phosphorus [R-3m], under 6 GPa
functional: DD-r2SCANH
calculated band gap: 0.89 eV
experimental value: P (black phosphorus, Cmce) at ambient pressure: band gap = 0.31 eV (single crystal, direct, bulk)

MgVI4 [C2/m], parallel spins
functional: HSE06+D3(BJ)
calculated band gap: 3.59 eV

Ag2HgGeSOTe2 [P1], +1% biaxial strain in the (001) plane
functional: HSE06
calculated band gap: 0.31 eV

FeCoPd6 [P4/mmm], under 2.5 GPa
functional: HSE06
calculated band gap: 0.00 eV

KZr3O6 [Cm]
functional: HSE06
calculated band gap: 0.00 eV

Sr3Al3Si2SbO14 [P321], (0001) plane strained biaxially by -0.75%
functional: PBEsol
calculated band gap: 4.11 eV

β-silicon carbide, (111) plane strained biaxially by +1%
functional: GLLB-SC
calculated band gap: 2.41 eV
experimental value: unstrained SiC (beta, F-43m): band gap = 2.4 eV

Pb6MoW3O18 [R3]
functional: HSE06
calculated band gap: 3.79 eV

C10H8N2S2 [P21/c]
functional: DD-r2SCANH
calculated band gap: 4.64 eV

LiBaCoH6 [F-43m]
functional: WC
calculated band gap: 1.82 eV

Hf2Al2NbN5 [R-3m]
functional: TM
calculated band gap: 0.00 eV

Fe6Cu3PdIr2 [P4/mmm]
functional: HSE06
calculated band gap: 0.00 eV

tin dioxide [I4/m]
functional: HSE06
calculated band gap: 3.61 eV
experimental value: SnO2 (rutile, P42/mnm): band gap = 3.7 eV (0 K)

LuInSn2 [P4/nmm], sheared by +3% between the [110] and [001] axes
functional: HSE06
calculated band gap: 0.00 eV

CaMg2As2O8 [R-3]
functional: HSE06
calculated band gap: 5.32 eV

Cd5MgSe4Te2 [P3m1], uniaxial strain ∥ [11-20]: +1.6%
functional: LDA
remark: doubtful: the gap is so narrow that the bands may be crossed or inverted
calculated band gap: 0.04 eV

Hf3ZrSb2As2 [P-3m1]
functional: HSE06
calculated band gap: 0.00 eV

KRuF2Cl2 [P4/mmm]
functional: mBEEF
calculated band gap: 0.00 eV

In2B2As3Sb [Fmm2], under 2 GPa
functional: HSE06
calculated band gap: 0.00 eV

pyrite-type GeN2 [Pa-3], (001) plane strained biaxially by -0.5%
functional: GW (G0W0@PBEsol)
calculated band gap: 3.81 eV

Ti2Se3 [R-3m], uniaxial strain ∥ [11-20]: -1%
functional: HISS
calculated band gap: 0.00 eV

Zr2SnSSe5 [P3m1]
functional: r2SCAN50
calculated band gap: 3.14 eV

WTi2Al3 [Amm2], uniaxial strain ∥ [001]: +2.4%
functional: HSE06
calculated band gap: 0.00 eV

GeSi8C [Cm]
functional: r2SCAN
calculated band gap: 0.00 eV

BeCu2GeS4 [I-4], (001) plane strained biaxially by -1.5%
functional: GW (G0W0@r2SCAN)
calculated band gap: 2.13 eV

La2NiZrO6 [R-3]
functional: HSEsol
remark: not the ground state
calculated band gap: 4.81 eV

Cd4HgZnTe6 [P3m1], uniaxial strain ∥ [0001]: +3%
functional: B3LYP
calculated band gap: 1.25 eV

Ta4Mo3 [R3m]
functional: r2SCAN
calculated band gap: 0.00 eV

Ca2CdO3 [Immm], on the lattice of Ca2MgO3
functional: M08-SO
calculated band gap: 6.57 eV

Mn3Fe3Pd2Ni4 [P2/m]
functional: r2SCAN
calculated band gap: 0.00 eV

BiAs3Se6 [P21/m], (001) plane strained biaxially by +1.5%
functional: evGW0@r2SCAN
remark: doubtful: the step to a band edge, which was taken from another method's bands, may not hold here
calculated band gap: 0.96 eV

Hf3ZrS5Se3 [P3m1]
functional: HSE06+D3(BJ)
calculated band gap: 0.77 eV